Computed values

spinel Fe2GaO4 by rSCAN (remark: doubtful: it includes the strain energy of another functional's geometry) -> ΔH_f -1.78 eV/atom